According to r2SCAN+rVV10, C8H5Br3FNO [P-1] has an avg. Bader vol. (C) of 9.3 Å^3, an avg. Bader vol. (H) of 5.7 Å^3, an avg. Bader vol. (O) of 17.3 Å^3, an avg. Bader vol. (N) of 13.1 Å^3, an avg. Bader vol. (Br) of 33.8 Å^3 and an avg. Bader vol. (F) of 15.3 Å^3. According to r2SCAN+rVV10, Bi4Ag2Ba3 [C2/m] has an avg. Bader vol. (Ba) of 29.8 Å^3, an avg. Bader vol. (Ag) of 24.4 Å^3 and an avg. Bader vol. (Bi) of 41.5 Å^3. At the DFT-r2SCAN level, Pt5Sn2 [P4/mmm] shows an avg. Bader vol. (Pt) of 18.8 Å^3 and an avg. Bader vol. (Sn) of 14.4 Å^3. At the DFT-r2SCAN level, Pd6LaSb4 [P-6m2] shows an avg. Bader vol. (La) of 22.7 Å^3, an avg. Bader vol. (Pd) of 18.6 Å^3 and an avg. Bader vol. (Sb) of 21.0 Å^3. According to DFT-r2SCAN, Sn2RhSc6 [P-62m] has an avg. Bader vol. (Sc) of 13.9 Å^3, an avg. Bader vol. (Rh) of 38.2 Å^3 and an avg. Bader vol. (Sn) of 40.1 Å^3. At the DFT-r2SCAN level, PtNb6Ge [Pm-3] shows an avg. Bader vol. (Nb) of 15.9 Å^3, an avg. Bader vol. (Pt) of 22.8 Å^3 and an avg. Bader vol. (Ge) of 19.5 Å^3. At the DFT-r2SCAN level, Al5Ni2Sr [Immm] shows an avg. Bader vol. (Sr) of 18.7 Å^3, an avg. Bader vol. (Ni) of 29.9 Å^3 and an avg. Bader vol. (Al) of 12.1 Å^3. At the DFT-r2SCAN level, Au4Y3Ge2Si2 [Immm] shows an avg. Bader vol. (Y) of 15.5 Å^3, an avg. Bader vol. (Au) of 22.3 Å^3, an avg. Bader vol. (Ge) of 23.3 Å^3 and an avg. Bader vol. (Si) of 15.7 Å^3. At the r2SCAN+rVV10 level, Cs2RbSnSb2 [Ibam] shows an avg. Bader vol. (Cs) of 45.6 Å^3, an avg. Bader vol. (Rb) of 30.1 Å^3, an avg. Bader vol. (Sn) of 30.1 Å^3 and an avg. Bader vol. (Sb) of 56.8 Å^3. According to DFT-r2SCAN, Cu2InSe2S [Cc] has an avg. Bader vol. (Cu) of 14.4 Å^3, an avg. Bader vol. (In) of 20.1 Å^3, an avg. Bader vol. (Se) of 28.8 Å^3 and an avg. Bader vol. (S) of 24.6 Å^3. At the DFT-r2SCAN level, EuMg2Al2N4 [Cm] shows an avg. Bader vol. (Eu) of 17.8 Å^3, an avg. Bader vol. (Mg) of 5.1 Å^3, an avg. Bader vol. (Al) of 4.0 Å^3 and an avg. Bader vol. (N) of 18.6 Å^3. At the r2SCAN+rVV10 level, YAgCsBr5 [C2/c] shows an avg. Bader vol. (Cs) of 39.0 Å^3, an avg. Bader vol. (Ag) of 25.4 Å^3, an avg. Bader vol. (Y) of 14.8 Å^3 and an avg. Bader vol. (Br) of 40.8 Å^3. At the r2SCAN+rVV10 level, C10H9CuN2O8 [P-1] shows an avg. Bader vol. (N) of 11.5 Å^3, an avg. Bader vol. (H) of 2.7 Å^3, an avg. Bader vol. (Cu) of 15.0 Å^3, an avg. Bader vol. (C) of 7.6 Å^3 and an avg. Bader vol. (O) of 16.6 Å^3. At the DFT-r2SCAN level, BiPd2 [I4/mmm] shows an avg. Bader vol. (Pd) of 17.7 Å^3 and an avg. Bader vol. (Bi) of 20.4 Å^3. At the DFT-r2SCAN level, Ta3CoAl2N [Fd-3m] shows an avg. Bader vol. (Ta) of 15.4 Å^3, an avg. Bader vol. (Co) of 20.9 Å^3, an avg. Bader vol. (Al) of 8.8 Å^3 and an avg. Bader vol. (N) of 9.7 Å^3. According to DFT-r2SCAN, Pd4Rh2La2B [P4/mmm] has an avg. Bader vol. (La) of 18.3 Å^3, an avg. Bader vol. (Rh) of 17.6 Å^3, an avg. Bader vol. (Pd) of 18.3 Å^3 and an avg. Bader vol. (B) of 7.2 Å^3. At the DFT-r2SCAN level, Al3Ga2PtSc3 [P-62m] shows an avg. Bader vol. (Sc) of 11.7 Å^3, an avg. Bader vol. (Pt) of 36.0 Å^3, an avg. Bader vol. (Ga) of 29.0 Å^3 and an avg. Bader vol. (Al) of 9.8 Å^3. According to DFT-r2SCAN, CdNd [Pm-3m] has an avg. Bader vol. (Nd) of 24.6 Å^3 and an avg. Bader vol. (Cd) of 32.0 Å^3. According to DFT-r2SCAN, ScNi5As [P4/mmm] has an avg. Bader vol. (Sc) of 9.3 Å^3, an avg. Bader vol. (Ni) of 13.0 Å^3 and an avg. Bader vol. (As) of 14.8 Å^3. At the DFT-r2SCAN level, Rh6CaGe4 [P-6m2] shows an avg. Bader vol. (Ca) of 12.8 Å^3, an avg. Bader vol. (Rh) of 17.0 Å^3 and an avg. Bader vol. (Ge) of 13.7 Å^3. At the DFT-r2SCAN level, Ga5Ag2 [C2/m] shows an avg. Bader vol. (Ag) of 19.1 Å^3 and an avg. Bader vol. (Ga) of 17.2 Å^3. According to DFT-r2SCAN, NpMgPbO6 [P-31c] has an avg. Bader vol. (Pb) of 14.2 Å^3, an avg. Bader vol. (Mg) of 4.6 Å^3, an avg. Bader vol. (Np) of 13.9 Å^3 and an avg. Bader vol. (O) of 13.7 Å^3. At the r2SCAN+U level, NiCaRb2F6 [Fm-3m] shows an avg. Bader vol. (Rb) of 23.5 Å^3, an avg. Bader vol. (Ca) of 11.2 Å^3, an avg. Bader vol. (Ni) of 8.7 Å^3 and an avg. Bader vol. (F) of 14.5 Å^3. At the DFT-r2SCAN level, Ca3PtZn2 [Pnma] shows an avg. Bader vol. (Ca) of 16.6 Å^3, an avg. Bader vol. (Pt) of 34.5 Å^3 and an avg. Bader vol. (Zn) of 35.4 Å^3. At the r2SCAN+rVV10 level, Cs4GeP4S12 [C2/c] shows an avg. Bader vol. (Cs) of 37.6 Å^3, an avg. Bader vol. (Ge) of 12.6 Å^3, an avg. Bader vol. (P) of 10.7 Å^3 and an avg. Bader vol. (S) of 33.7 Å^3. According to r2SCAN+rVV10, In2UBr4F2 [C2/m] has an avg. Bader vol. (In) of 30.5 Å^3, an avg. Bader vol. (U) of 19.2 Å^3, an avg. Bader vol. (Br) of 35.4 Å^3 and an avg. Bader vol. (F) of 16.6 Å^3. At the DFT-r2SCAN level, SrLaSn6 [P4/mmm] shows an avg. Bader vol. (Sr) of 18.7 Å^3, an avg. Bader vol. (La) of 23.2 Å^3 and an avg. Bader vol. (Sn) of 30.3 Å^3. At the r2SCAN+rVV10 level, Tl2K3CsBr6 [C2/m] shows an avg. Bader vol. (Cs) of 38.4 Å^3, an avg. Bader vol. (K) of 22.1 Å^3, an avg. Bader vol. (Tl) of 34.5 Å^3 and an avg. Bader vol. (Br) of 45.2 Å^3. At the DFT-r2SCAN level, GaAg [Pnma] shows an avg. Bader vol. (Ag) of 18.7 Å^3 and an avg. Bader vol. (Ga) of 16.2 Å^3. At the DFT-r2SCAN level, ZrLi8O6 [R-3] shows an avg. Bader vol. (Li) of 2.9 Å^3, an avg. Bader vol. (Zr) of 10.0 Å^3 and an avg. Bader vol. (O) of 16.6 Å^3. According to DFT-r2SCAN, Sn2Cr [Fddd] has an avg. Bader vol. (Cr) of 13.9 Å^3 and an avg. Bader vol. (Sn) of 25.4 Å^3. According to DFT-r2SCAN, InTh8 [I4/mmm] has an avg. Bader vol. (Th) of 31.9 Å^3 and an avg. Bader vol. (In) of 30.5 Å^3.